Relaxed structures from a DFT study of the reaction P-O + HBr → P-Br + H-O of one molecule with one P-O bond in borophosphosilicate glass with three B and two P to 14 Si (modelled as Si28B6P4O75)

They can include metastable forms, forms that only their symmetry keeps from distorting, and reference structures, such as a clean host or a free molecule. Many lattices were held, and may come from another functional. Learned potentials proposed many of the starting structures, and made any amorphous part.

A cell of the film with the gas or its products, at a minimum along the reaction's path (6 B, 1 Br, 1 H, 75 O, 4 P and 28 Si atoms), relaxed in r2SCAN+rVV10:
115
Lattice="11.586 -0.1033 0.2494 -0.1051 11.793 0.2544 0.2481 0.2535 11.7058" pbc="T T T"
O 8.556 1.331 0.301
P 1.478 9.828 0.301
Si 7.404 2.476 0.363
O 2.234 8.485 0.603
Si 1.849 6.888 0.773
O 6.107 1.807 1.055
O 0.277 6.764 1.051
Si 5.688 10.375 1.094
O 7.872 3.765 1.191
O 9.769 8.263 1.238
O 7.271 10.752 1.17
B 5.999 7.65 1.264
O 5.415 8.853 1.537
O 0.906 10.253 1.698
O 9.498 5.666 1.866
Si 10.422 6.96 1.943
O 2.715 6.241 1.967
O 11.454 0.743 2.107
O 4.956 11.35 2.158
Si 5.479 1.07 2.33
O 10.095 3.024 2.295
Si 8.977 4.195 2.284
O 6.027 6.722 2.269
O 2.424 0.451 2.402
Si 0.857 11.59 2.642
O 4.209 1.904 2.848
Si 10.317 1.556 2.917
O 8.98 0.616 2.958
B 2.953 1.475 3.123
O 10.684 7.387 3.517
O 6.488 1.08 3.595
Si 2.707 6.131 3.583
O 8.266 4.258 3.731
Si 5.664 7.008 3.838
Si 7.85 0.389 4.099
O 2.47 4.659 4.143
O 4.088 6.741 4.135
O 1.411 7.035 4.073
O 0.432 11.026 4.085
O 2.277 2.057 4.151
O 5.986 8.53 4.216
O 11.222 5.06 4.381
O 10.776 1.698 4.469
P 11.487 6.485 4.524
O 6.594 6.067 4.742
O 7.459 10.625 4.672
Si 2.721 3.345 5.037
Si 7.535 4.8 5.054
B 1.061 10.534 5.181
Si 6.297 9.68 5.279
O 8.393 1.108 5.45
O 4.281 3.393 5.434
O 2.368 10.815 5.449
O 4.968 10.567 5.545
O 6.635 3.616 5.653
Si 9.9 1.573 5.81
O 11.132 7.098 5.903
B 5.463 3.043 6.024
O 0.298 9.739 5.981
O 8.655 5.221 6.167
O 1.79 3.263 6.363
Si 3.636 10.66 6.447
O 9.96 2.954 6.593
Si 0.273 8.277 6.63
O 6.762 8.965 6.655
O 10.561 0.43 6.776
O 1.782 7.801 6.912
O 5.514 2.107 7.006
O 3.801 0.139 7.161
Si 9.371 4.273 7.271
O 3.535 9.342 7.38
O 0.959 1.122 7.833
Si 1.715 2.587 7.83
B 2.712 8.348 7.77
Si 4.457 1.37 7.975
O 10.656 4.987 8.002
O 8.756 9.814 8.093
O 10.947 8.268 8.194
Si 7.207 9.329 8.157
P 11.063 0.519 8.261
O 8.267 3.85 8.348
O 3.203 2.32 8.382
O 6.245 10.505 8.698
O 0.811 3.556 8.757
O 5.734 4.464 8.865
O 3.496 5.283 8.947
Si 10.12 9.475 8.864
O 11.107 10.793 8.888
O 0.942 5.982 8.999
O 2.807 7.848 9.031
O 7.098 8.061 9.135
O 10.25 1.299 9.181
O 5.302 0.921 9.272
P 11.494 4.697 9.307
B 4.822 5.386 9.286
Si 7.251 4.29 9.49
Si 2.428 6.358 9.541
O 5.196 6.474 10.045
Si 6.143 11.488 9.981
O 7.684 5.722 10.126
Si 6.723 7.009 10.29
O 9.772 8.982 10.361
O 7.678 11.823 10.419
O 10.722 4.604 10.532
O 7.179 3.15 10.601
O 2.459 6.346 11.143
H 2.831 1.43 11.335
O 0.435 9.61 11.252
O 5.449 10.798 11.268
O 2.506 11.099 11.32
Br 2.786 2.846 11.601
Si 10.396 9.528 11.741
O 6.81 7.661 11.751
Si 8.481 11.836 11.843
O 9.895 11.045 11.927

A cell of the film after the reaction (6 B, 1 Br, 1 H, 75 O, 4 P and 28 Si atoms), relaxed in r2SCAN+rVV10:
115
Lattice="11.586 -0.1033 0.2494 -0.1051 11.793 0.2544 0.2481 0.2535 11.7058" pbc="T T T"
O 8.572 1.332 0.34
Si 7.454 2.507 0.381
O 2.249 8.381 0.608
P 2.368 9.897 0.733
Si 1.805 6.802 0.759
O 0.236 6.734 0.998
O 6.133 1.916 1.103
O 7.234 10.757 1.146
O 7.922 3.8 1.202
B 6.152 7.681 1.237
O 9.662 8.211 1.15
Si 5.575 10.464 1.214
O 3.592 10.278 1.435
O 1.104 10.452 1.44
O 5.579 8.868 1.494
O 9.492 5.691 1.934
Si 10.399 6.99 1.902
O 11.383 0.735 2.041
O 2.628 6.144 1.978
O 2.375 0.721 2.302
Si 8.979 4.226 2.337
O 6.173 6.768 2.271
O 10.098 3.052 2.361
Si 5.591 1.245 2.457
O 5.297 11.464 2.489
Si 0.897 11.692 2.529
O 4.24 2.031 2.85
Si 10.298 1.558 2.918
O 8.944 0.659 3.02
B 2.974 1.637 3.111
O 10.728 7.517 3.44
Si 2.699 6.186 3.597
O 6.559 1.431 3.749
O 8.247 4.302 3.774
Si 5.713 7.096 3.805
O 0.529 10.963 3.909
O 4.125 6.784 4.032
O 1.439 7.165 4.061
Si 7.83 0.54 4.197
O 2.316 2.173 4.174
O 5.947 8.637 4.19
O 2.418 4.78 4.294
O 11.24 5.198 4.333
O 10.848 1.656 4.45
P 11.501 6.624 4.477
O 6.635 6.195 4.769
O 7.336 10.799 4.753
Si 2.729 3.432 5.11
Si 7.552 4.91 5.089
B 1.029 10.627 5.126
Si 6.178 9.8 5.264
O 8.47 1.197 5.534
O 4.295 3.545 5.46
O 4.83 10.666 5.505
O 2.269 11.026 5.514
O 6.639 3.763 5.738
Si 9.993 1.646 5.811
O 11.1 7.232 5.847
O 0.225 9.869 5.925
B 5.47 3.166 6.045
O 8.696 5.303 6.191
O 1.823 3.239 6.444
O 10.078 3.064 6.52
Si 3.553 10.788 6.471
Si 0.169 8.422 6.613
O 6.564 9.074 6.658
O 10.674 0.528 6.791
O 5.496 2.178 6.974
O 1.656 7.935 6.973
O 3.799 0.225 7.233
Si 9.419 4.321 7.261
O 3.425 9.462 7.386
B 2.653 8.427 7.777
Si 1.743 2.607 7.927
O 0.991 1.131 7.99
Si 4.498 1.464 8.007
O 10.683 5.027 8.034
O 8.613 9.939 7.97
O 10.795 8.41 8.145
Si 7.083 9.395 8.143
P 11.052 0.609 8.308
O 8.317 3.824 8.311
O 3.232 2.369 8.502
O 0.84 3.595 8.834
Si 9.92 9.583 8.825
O 6.151 10.526 8.812
O 5.781 4.448 8.863
O 3.547 5.277 8.946
O 0.996 6.023 8.958
O 2.882 7.846 8.986
O 10.963 10.874 8.953
O 7.052 8.072 9.054
O 10.23 1.46 9.15
O 5.406 1.051 9.264
P 11.529 4.761 9.332
B 4.876 5.376 9.286
Si 7.314 4.292 9.461
Si 2.482 6.369 9.514
O 7.756 5.751 10.024
Si 6.186 11.592 10.036
O 5.25 6.454 10.056
Si 6.779 7.021 10.244
O 9.416 9.094 10.28
H 0.62 9.949 10.413
Br 2.573 11.044 10.447
O 7.741 11.871 10.403
O 7.256 3.189 10.61
O 10.78 4.712 10.574
O 0.203 9.316 11.017
O 2.479 6.323 11.117
O 5.45 11.064 11.362
Si 10.235 9.474 11.636
O 6.918 7.634 11.713
O 9.887 11.027 11.926
Si 8.468 11.828 11.879

A cell of the film after the gas was taken out (6 B, 75 O, 4 P and 28 Si atoms), relaxed in r2SCAN+rVV10:
113
Lattice="11.586 -0.1033 0.2494 -0.1051 11.793 0.2544 0.2481 0.2535 11.7058" pbc="T T T"
O 8.579 1.301 0.303
Si 7.424 2.443 0.352
O 2.195 8.414 0.645
Si 1.818 6.819 0.775
O 6.113 1.762 1.01
O 0.245 6.675 1.046
Si 5.683 10.375 1.135
O 7.858 3.722 1.212
O 9.743 8.207 1.22
O 7.269 10.749 1.21
B 6.009 7.665 1.287
O 0.974 10.351 1.524
O 5.41 8.854 1.582
O 9.454 5.64 1.899
Si 10.401 6.916 1.941
O 2.68 6.149 1.963
O 11.425 0.75 2.065
O 4.945 11.353 2.195
O 2.407 0.602 2.26
Si 5.481 1.084 2.318
O 10.078 3.012 2.335
Si 8.946 4.168 2.314
O 6.049 6.725 2.281
Si 0.894 11.631 2.522
O 4.222 1.966 2.791
Si 10.304 1.53 2.921
O 8.969 0.591 2.959
B 2.963 1.539 3.069
O 10.683 7.376 3.503
O 6.488 1.107 3.585
Si 2.694 6.096 3.582
O 8.225 4.228 3.754
Si 5.654 7.003 3.845
O 0.54 10.996 3.955
Si 7.833 0.383 4.097
O 4.077 6.717 4.107
O 1.411 7.022 4.059
O 2.313 2.049 4.151
O 2.461 4.644 4.198
O 5.942 8.525 4.246
O 11.21 5.062 4.407
O 10.779 1.641 4.473
P 11.484 6.488 4.523
O 7.429 10.621 4.663
O 6.577 6.064 4.758
Si 2.743 3.321 5.07
Si 7.526 4.806 5.078
B 1.098 10.554 5.107
Si 6.273 9.684 5.294
O 8.383 1.093 5.45
O 4.308 3.376 5.443
O 2.382 10.862 5.444
O 4.967 10.597 5.572
O 6.647 3.634 5.729
Si 9.889 1.561 5.811
O 11.142 7.13 5.891
O 0.295 9.78 5.896
B 5.472 3.063 6.088
O 8.668 5.249 6.159
O 1.831 3.211 6.406
Si 3.63 10.714 6.467
O 9.934 2.961 6.558
Si 0.272 8.339 6.594
O 6.742 8.97 6.668
O 10.552 0.442 6.801
O 1.777 7.876 6.914
O 5.504 2.171 7.108
O 3.796 0.207 7.16
Si 9.389 4.291 7.251
O 3.518 9.413 7.42
B 2.707 8.4 7.786
O 0.945 1.122 7.877
Si 1.723 2.572 7.887
Si 4.449 1.391 8.046
O 10.703 4.976 7.956
O 10.935 8.328 8.149
O 8.728 9.846 8.091
Si 7.189 9.331 8.169
P 11.042 0.541 8.29
O 8.307 3.907 8.36
O 3.19 2.316 8.502
O 6.214 10.484 8.731
O 0.828 3.565 8.8
O 5.773 4.494 8.889
O 3.532 5.296 8.95
O 0.978 5.996 8.937
Si 10.091 9.496 8.86
O 11.067 10.819 8.931
O 2.829 7.858 9.027
O 7.116 8.051 9.137
O 10.226 1.343 9.189
O 5.305 0.908 9.32
P 11.516 4.727 9.281
B 4.853 5.409 9.303
Si 7.289 4.314 9.51
Si 2.448 6.367 9.524
Si 6.132 11.464 10.018
O 5.212 6.493 10.076
O 7.7 5.735 10.185
Si 6.74 7.026 10.318
O 9.733 8.958 10.34
O 7.677 11.782 10.444
O 10.731 4.685 10.501
O 7.227 3.143 10.589
O 2.546 10.865 11.046
O 2.436 6.314 11.124
O 0.407 9.498 11.224
O 5.447 10.784 11.311
Si 10.377 9.47 11.726
O 6.821 7.706 11.768
P 1.743 9.999 11.883
O 9.892 10.992 11.935
Si 8.486 11.801 11.865

A cell of the film with the gas or its products, at a minimum along the reaction's path (6 B, 1 Br, 1 H, 75 O, 4 P and 28 Si atoms), relaxed in r2SCAN+rVV10:
115
Lattice="11.6022 -0.2262 0.2442 -0.2275 11.764 -0.137 0.246 -0.1383 11.7051" pbc="T T T"
Si 5.958 8.533 0.067
O 10.578 0.472 0.241
O 8.255 1.609 0.3
O 5.006 9.801 0.325
O 5.285 7.135 0.549
O 9.813 3.656 0.625
O 8.172 10.867 0.749
O 7.332 8.677 0.909
Si 9.179 0.508 1.03
O 2.574 3.323 0.996
Si 10.219 5.175 0.967
O 0.158 5.491 1.231
O 4.84 0.552 1.333
P 1.96 9.041 1.365
O 2.728 10.395 1.424
Si 4.333 10.736 1.441
H 1.872 2.251 1.503
B 7.921 9.763 1.499
O 4.362 4.926 1.645
Si 5.396 6.178 1.847
O 2.727 7.887 1.835
O 6.908 5.569 1.903
P 3.078 4.19 2.084
O 9.282 5.779 2.12
O 0.627 9.264 2.164
Br 1.148 1.109 2.291
B 0.889 5.897 2.311
B 8.019 6.178 2.432
O 9.39 0.914 2.593
O 2.09 5.266 2.61
O 8.254 9.742 2.815
O 5.042 10.365 2.838
O 0.445 6.823 3.201
O 5.051 6.896 3.229
O 7.868 7.193 3.318
O 3.436 3.395 3.357
Si 0.128 8.385 3.474
O 10.166 8.345 3.903
Si 8.584 8.548 3.852
P 9.018 0.841 4.103
O 7.45 0.969 4.073
Si 4.585 10.282 4.382
O 2.986 10.467 4.387
O 9.452 2.244 4.683
O 5.303 2.296 4.744
O 9.335 11.49 4.729
Si 4.947 7.249 4.788
O 0.871 8.953 4.764
Si 3.801 2.854 4.853
O 4.983 8.85 4.994
Si 6.29 1.111 5.214
O 5.301 11.46 5.223
O 0.282 1.993 5.288
O 3.551 6.642 5.327
O 7.928 8.748 5.312
O 2.868 1.65 5.354
Si 1.833 10.039 5.439
O 1.294 5.104 5.487
O 6.229 6.684 5.628
Si 10.512 2.497 5.908
O 3.669 4.098 5.879
O 1.088 11.392 5.909
O 10.658 4.111 5.966
Si 1.47 1.233 6.059
B 11.592 5.083 6.071
Si 2.776 5.445 6.069
Si 7.424 7.568 6.299
O 11.226 6.331 6.538
O 6.941 1.539 6.621
O 8.725 6.594 6.634
O 2.576 9.276 6.648
O 9.998 1.994 7.342
P 10.069 7.061 7.317
O 10.281 8.496 7.383
O 1.407 1.784 7.577
O 2.591 5.846 7.613
O 6.875 8.172 7.676
Si 6.837 1.282 8.21
Si 3.018 9.404 8.176
O 5.667 0.215 8.51
O 4.439 8.72 8.462
O 3.05 10.977 8.55
O 10.028 6.334 8.721
O 8.232 0.692 8.752
Si 9.702 1.361 8.79
Si 5.782 7.906 8.819
O 3.592 1.812 8.976
Si 2.029 2.245 8.989
O 6.487 2.657 8.991
O 5.469 6.324 8.99
O 1.927 3.829 9.144
Si 2.163 5.415 9.112
O 1.874 8.721 9.073
Si 4.244 0.357 9.248
O 10.747 0.237 9.284
O 0.787 6.096 9.561
B 4.703 5.569 9.836
O 9.725 2.567 9.89
O 3.379 5.872 10.066
Si 10.956 6.541 10.055
O 1.229 1.536 10.204
O 6.461 8.385 10.194
Si 0.908 9.176 10.268
O 0.6 10.731 10.284
O 5.211 4.466 10.427
O 11.147 8.1 10.423
Si 6.238 3.248 10.483
Si 11.698 0.164 10.601
O 4.405 0.187 10.844
O 7.67 3.744 11.068
Si 8.995 2.852 11.313
O 10.224 5.855 11.301
O 5.631 2.141 11.493
O 1.726 8.758 11.611
B 5.038 0.961 11.781

A cell of the film with the gas or its products, at a minimum along the reaction's path (6 B, 1 Br, 1 H, 75 O, 4 P and 28 Si atoms), relaxed in r2SCAN+rVV10:
115
Lattice="11.6022 -0.2262 0.2442 -0.2275 11.764 -0.137 0.246 -0.1383 11.7051" pbc="T T T"
B 4.674 1.294 0.117
Si 5.599 8.5 0.181
O 1.472 8.944 0.331
O 10.722 0.355 0.387
O 8.428 1.599 0.396
O 4.613 9.731 0.465
H 2.303 6.013 0.572
O 3.592 2.384 0.65
O 9.768 3.782 0.727
Si 10.033 5.373 0.74
O 4.993 7.078 0.732
O 8.216 10.811 0.761
O -0.052 5.938 0.882
O 7.017 8.764 0.92
Si 9.267 0.426 1.101
O 5.066 0.591 1.286
O 2.159 6.376 1.459
B 7.74 9.773 1.503
O 2.529 10.947 1.468
Si 4.215 10.924 1.482
O 4.258 4.613 1.568
P 1.867 9.548 1.722
P 3.51 3.288 1.827
O 9.056 6.135 1.753
B 0.841 6.503 1.758
O 6.756 5.522 1.853
Si 5.188 5.964 1.893
Br 1.391 3.467 2.187
B 7.821 6.274 2.297
O 0.451 9.77 2.373
O 2.753 8.704 2.521
O 9.473 0.802 2.679
O 8.02 9.731 2.837
O 0.412 7.149 2.888
O 4.81 10.59 2.938
O 4.03 2.701 3.147
O 7.665 7.177 3.303
O 4.813 6.406 3.374
Si -0.018 8.597 3.475
O 9.996 8.361 3.869
Si 8.403 8.535 3.854
O 7.497 0.726 4.153
P 9.068 0.672 4.182
Si 4.483 10.177 4.45
O 9.43 2.086 4.801
Si 3.946 2.569 4.803
Si 4.837 7.077 4.836
O 4.914 8.67 4.762
O 0.703 8.986 4.842
O 2.939 10.409 4.801
O 9.446 11.324 4.765
O 5.408 2.028 5.13
O 2.831 1.528 5.296
O 0.285 1.936 5.285
O 7.77 8.718 5.328
Si 6.411 0.788 5.383
O 3.669 4.025 5.41
O 1.246 5.015 5.42
O 5.384 11.167 5.375
O 3.459 6.61 5.543
O 6.137 6.63 5.723
Si 1.659 9.964 5.675
Si 10.509 2.391 5.998
B 11.547 5.007 6.006
Si 2.751 5.237 5.979
Si 1.459 1.2 6.112
O 10.629 4.011 6.057
O 0.985 11.38 6.092
O 11.177 6.307 6.296
Si 7.356 7.522 6.339
O 8.707 6.579 6.53
O 7.206 1.125 6.731
O 2.141 9.121 6.965
P 10.082 7.101 7.101
O 10.278 8.539 7.081
O 10.074 1.853 7.448
O 1.426 1.882 7.583
O 2.683 5.214 7.58
O 6.945 8.056 7.804
O 4.436 8.551 8.167
Si 6.953 1.174 8.321
Si 3.017 9.295 8.298
O 10.132 6.473 8.532
O 3.177 10.872 8.578
O 5.764 0.169 8.723
O 6.607 2.693 8.793
Si 5.709 7.795 8.808
Si 9.812 1.282 8.934
O 3.635 1.721 8.879
O 5.459 6.197 8.94
O 8.316 0.691 9.028
Si 2.074 2.118 9.049
Si 2.184 5.164 9.106
Si 4.284 0.3 9.35
O 0.818 5.969 9.316
O 10.804 0.096 9.402
O 1.897 3.641 9.5
O 2.233 8.609 9.529
B 4.728 5.428 9.792
Si 11.024 6.468 9.887
O 9.97 2.497 10.016
O 3.39 5.726 10.036
O 1.355 1.287 10.228
Si 6.378 3.173 10.338
O 6.056 8.306 10.293
O 5.274 4.349 10.397
O 0.635 10.549 10.389
O 11.377 7.895 10.551
Si 1.077 9.039 10.554
Si 11.774 -0.006 10.698
O 4.221 0.261 10.945
O 7.796 3.683 10.947
O 10.063 5.707 10.916
O 5.928 1.923 11.209
Si 9.106 2.831 11.359

A cell of the film after the reaction (6 B, 1 Br, 1 H, 75 O, 4 P and 28 Si atoms), relaxed in r2SCAN+rVV10:
115
Lattice="11.6022 -0.2262 0.2442 -0.2275 11.764 -0.137 0.246 -0.1383 11.7051" pbc="T T T"
B 4.68 1.339 0.109
Si 5.703 8.546 0.117
O 1.499 8.809 0.219
O 4.709 9.789 0.304
O 10.813 0.43 0.422
O 8.483 1.634 0.46
O 3.634 2.487 0.558
Si 10.06 5.438 0.669
O 5.064 7.148 0.684
O 9.743 3.852 0.793
O 8.325 10.858 0.783
O 7.083 8.833 0.909
Si 9.363 0.475 1.139
O 8.854 6.348 1.208
O 4.997 0.618 1.298
O 2.587 10.74 1.434
Si 4.249 10.888 1.396
B 7.797 9.833 1.505
O 4.245 4.729 1.555
O 11.341 5.868 1.558
P 1.941 9.317 1.623
P 3.53 3.379 1.741
O 6.741 5.54 1.852
Si 5.205 6.053 1.869
Br 1.445 3.724 2.019
B 7.818 6.364 2.088
O 2.819 8.381 2.324
O 0.57 9.599 2.331
O 9.601 0.863 2.713
O 8.024 9.789 2.848
O 4.897 10.464 2.814
B 11.364 5.925 2.931
O 4.008 2.708 3.036
O 7.833 7.173 3.181
H 10.237 4.278 3.288
O 4.834 6.551 3.333
O 0.452 7.123 3.327
Si 0.034 8.661 3.587
O 10.676 5.028 3.714
O 10.045 8.466 3.822
Si 8.453 8.557 3.796
O 7.6 0.824 4.136
P 9.168 0.749 4.21
Si 4.542 10.231 4.359
O 2.975 10.495 4.606
Si 4.029 2.665 4.694
O 9.539 2.165 4.833
Si 4.845 7.153 4.825
O 4.933 8.752 4.826
O 9.514 11.396 4.81
O 0.683 9.236 4.913
O 5.505 2.147 5.005
O 3.771 4.165 5.171
O 5.407 11.285 5.24
Si 6.468 0.89 5.321
O 2.941 1.671 5.322
O 0.368 1.967 5.298
O 7.807 8.689 5.261
O 1.3 5.031 5.449
O 3.468 6.685 5.535
Si 1.798 10.107 5.647
O 6.151 6.653 5.674
Si 2.83 5.257 5.912
B 11.597 5.014 6.043
Si 1.582 1.331 6.148
Si 10.6 2.403 6.076
O 1.212 11.508 6.197
O 10.734 3.997 6.295
O 11.208 6.321 6.281
Si 7.398 7.507 6.282
O 8.72 6.527 6.477
O 7.211 1.185 6.708
O 2.385 9.201 6.842
P 10.079 7.063 7.075
O 10.23 8.507 7.08
O 10.137 1.778 7.478
O 2.929 5.022 7.497
O 1.481 2.051 7.596
O 7.03 8.093 7.733
O 4.545 8.588 8.219
Si 6.994 1.209 8.305
Si 3.135 9.352 8.252
O 10.131 6.413 8.505
O 3.237 10.929 8.553
O 5.794 0.221 8.707
O 6.673 2.723 8.799
Si 5.843 7.815 8.781
O 3.673 1.794 8.884
O 1.02 6.112 8.935
O 5.639 6.209 8.908
O 8.342 0.69 9.019
Si 9.846 1.263 8.974
Si 2.34 5.199 8.988
Si 2.121 2.221 9.076
Si 4.317 0.364 9.335
O 2.259 8.679 9.416
O 10.833 0.08 9.459
O 1.951 3.744 9.556
B 4.846 5.467 9.731
Si 11.217 6.454 9.713
O 3.519 5.821 9.896
O 9.997 2.484 10.059
O 1.395 1.337 10.212
Si 6.425 3.193 10.344
O 6.257 8.31 10.252
O 5.328 4.376 10.377
O 11.43 7.902 10.387
Si 0.239 0.248 10.482
Si 1.117 9.043 10.472
O 0.691 10.571 10.451
O 10.578 5.501 10.819
O 4.235 0.313 10.928
O 7.839 3.709 10.963
O 5.983 1.936 11.221
Si 9.138 2.856 11.397

A cell of the film with the gas or its products, at a minimum along the reaction's path (6 B, 1 Br, 1 H, 75 O, 4 P and 28 Si atoms), relaxed in r2SCAN+rVV10:
115
Lattice="11.586 -0.1033 0.2494 -0.1051 11.793 0.2544 0.2481 0.2535 11.7058" pbc="T T T"
O 8.395 1.108 0.422
Si 7.284 2.3 0.415
O -0.034 9.601 0.424
Si 1.835 6.927 0.706
O 2.139 8.549 0.789
O 0.255 6.671 0.864
O 1.869 11.025 0.865
O 5.911 1.648 1.013
O 9.547 7.924 1.035
Si 5.43 10.252 1.21
O 7.025 10.577 1.246
O 7.755 3.534 1.322
B 5.947 7.596 1.343
O 5.189 8.712 1.615
O 0.092 0.882 1.671
O 9.562 5.369 1.774
Si 10.375 6.732 1.764
Si 1.433 0.028 1.936
O 2.689 6.2 1.877
O 2.606 1.042 2.302
Si 8.929 3.998 2.332
O 4.786 11.249 2.315
Si 5.541 0.915 2.411
O 10.007 2.796 2.382
O 6.165 6.733 2.376
O 9.367 0.2 2.945
Si 10.519 1.356 2.887
O 6.857 0.811 3.306
B 3.19 1.675 3.342
O 4.547 1.802 3.326
O 10.644 7.256 3.308
O 1.054 10.748 3.361
Si 2.714 6.196 3.504
O 8.269 4.265 3.777
Si 5.692 7.01 3.92
O 1.393 7.091 3.927
Si 8.136 0.158 3.998
O 4.077 6.86 4.038
O 2.55 4.756 4.172
O 11.004 1.539 4.445
O 2.486 2.189 4.381
P 11.475 6.521 4.415
O 6.054 8.492 4.408
O 11.273 5.079 4.456
B 1.461 10.503 4.637
O 6.5 5.97 4.835
O 7.725 10.453 4.751
O 2.71 10.877 5.046
Si 7.535 4.765 5.115
Si 2.807 3.548 5.204
O 8.543 1.096 5.257
Si 6.497 9.649 5.424
O 0.56 9.893 5.46
O 5.271 10.692 5.645
Si 10.011 1.573 5.729
O 6.711 3.532 5.743
O 4.34 3.672 5.694
O 11.094 7.312 5.691
B 5.496 3.099 6.16
O 8.651 5.229 6.214
Si 0.286 8.558 6.305
Si 3.777 10.73 6.264
O 9.975 2.985 6.467
O 1.804 3.521 6.479
O 10.526 0.466 6.817
O 1.682 7.952 6.809
O 6.966 8.989 6.824
O 3.702 0.182 7.009
O 5.48 2.076 7.059
O 3.576 9.363 7.081
Si 9.416 4.26 7.273
B 2.754 8.396 7.541
O 10.856 8.755 7.739
O 0.897 1.326 7.803
Si 4.355 1.331 7.941
Si 1.708 2.745 7.895
O 10.729 4.97 7.964
P 11.021 0.708 8.289
O 3.173 2.334 8.416
O 8.356 3.86 8.411
Si 7.245 9.296 8.381
O 8.697 10.001 8.556
O 3.045 7.798 8.715
O 0.874 3.674 8.924
O 5.794 4.399 8.904
O 3.548 5.246 8.925
O 1.021 6.107 8.881
Si 10.235 9.658 8.893
O 6.05 10.25 8.912
O 11.105 11.036 9.043
O 10.188 1.55 9.135
O 5.061 0.756 9.269
P 11.553 4.849 9.303
B 4.87 5.332 9.287
O 7.281 7.944 9.25
Si 2.535 6.437 9.402
Si 7.301 4.21 9.558
O 5.239 6.441 10.019
Si 5.853 11.342 10.088
O 7.676 5.602 10.315
O 10.398 8.837 10.274
O 2.009 10.099 10.316
Si 6.753 6.924 10.378
O 10.771 4.893 10.525
O 7.349 11.785 10.53
O 7.202 3.02 10.625
O 2.542 6.599 10.999
H 4.041 2.408 11.403
O 5.119 10.756 11.415
P 1.719 10.02 11.738
Br 3.577 3.686 11.835
O 6.728 7.647 11.812
Si 10.334 9.372 11.792
O 9.526 10.752 11.773
Si 8.209 11.651 11.898

A cell of the film with the gas or its products, at a minimum along the reaction's path (6 B, 1 Br, 1 H, 75 O, 4 P and 28 Si atoms), relaxed in r2SCAN+rVV10:
115
Lattice="11.586 -0.1033 0.2494 -0.1051 11.793 0.2544 0.2481 0.2535 11.7058" pbc="T T T"
O 8.535 1.391 0.294
O 2.259 8.479 0.34
Si 7.396 2.539 0.387
Si 1.897 6.872 0.662
O 6.044 1.822 0.926
O 0.316 6.794 0.947
Si 5.614 10.373 1
B 6.091 7.694 1.214
O 9.694 8.213 1.233
O 7.144 10.87 1.175
O 7.816 3.755 1.342
O 5.393 8.85 1.466
O 1.998 11.322 1.702
H 2.964 11.336 1.817
O 9.554 5.641 1.861
O 2.757 6.322 1.913
Si 10.466 6.947 1.891
O 4.766 11.365 1.977
O 11.386 0.7 2.065
Si 5.343 1.09 2.169
O 6.186 6.779 2.222
O 10.111 3.035 2.315
Si 9.002 4.209 2.348
Si 1.134 0.214 2.521
O 3.972 1.85 2.467
O 8.841 0.723 2.873
Si 10.261 1.529 2.87
O 1.823 1.439 3.337
O 10.778 7.4 3.448
O 6.303 1.07 3.471
B 3.08 1.885 3.497
Si 2.824 6.28 3.536
O 8.356 4.32 3.825
Si 5.806 7.109 3.779
O 0.556 10.914 3.885
Si 7.723 0.529 4.03
O 4.206 6.946 4.018
O 1.518 7.154 4.03
O 6.211 8.618 4.117
O 2.698 4.825 4.208
O 11.42 5.098 4.287
O 10.705 1.573 4.437
P 11.609 6.533 4.459
O 3.485 2.394 4.694
O 6.679 6.156 4.726
O 7.477 10.777 4.71
B 1.132 10.505 5.038
Si 7.644 4.937 5.127
O 8.244 1.348 5.335
Si 6.383 9.729 5.254
O 2.424 10.842 5.35
Si 3.095 3.794 5.389
O 4.983 10.494 5.481
Si 9.786 1.634 5.751
O 6.768 3.797 5.847
O 11.219 7.109 5.836
O 0.364 9.749 5.874
O 4.451 4.304 6.117
O 8.788 5.376 6.21
B 5.547 3.488 6.346
O 1.891 3.517 6.448
Si 3.659 10.665 6.383
O 10.019 3.042 6.457
Si 0.31 8.314 6.581
O 6.874 9.007 6.614
O 10.271 0.467 6.791
O 1.786 7.814 6.949
O 3.905 0.174 7.045
O 5.42 2.297 6.984
Si 9.537 4.357 7.229
O 3.515 9.396 7.367
O 0.839 1.232 7.526
B 2.849 8.262 7.692
Si 1.683 2.624 7.787
Si 4.447 1.416 7.905
O 10.862 5.015 7.919
O 10.876 8.294 8.058
Si 7.232 9.36 8.142
P 11.001 0.564 8.177
O 8.766 9.851 8.231
O 3.116 2.209 8.399
O 8.531 3.886 8.384
O 6.261 10.561 8.614
O 3.33 7.498 8.707
O 0.801 3.482 8.839
O 6.013 4.532 8.764
O 1.226 5.885 8.833
O 11.153 10.844 8.769
Si 10.201 9.501 8.864
O 3.713 5.005 9.13
O 7.008 8.088 9.092
O 5.311 0.971 9.201
O 10.311 1.309 9.218
P 11.649 4.757 9.26
B 5.028 5.269 9.357
Si 7.495 4.393 9.472
Si 2.679 6.225 9.465
O 1.248 8.692 9.83
Si 6.138 11.525 9.901
O 7.909 5.847 10.071
O 5.359 6.316 10.201
Si 6.827 7.031 10.285
O 10.002 9.029 10.39
Br 2.516 11.341 10.409
O 7.633 11.904 10.405
O 10.87 4.852 10.481
O 7.296 3.318 10.629
P 1.607 9.501 11.001
O 2.556 6.304 11.066
O 5.436 10.766 11.155
O 6.943 7.756 11.713
O 0.377 9.945 11.841
Si 8.395 11.907 11.847
Si 10.359 9.589 11.853
O 9.744 11.055 11.972
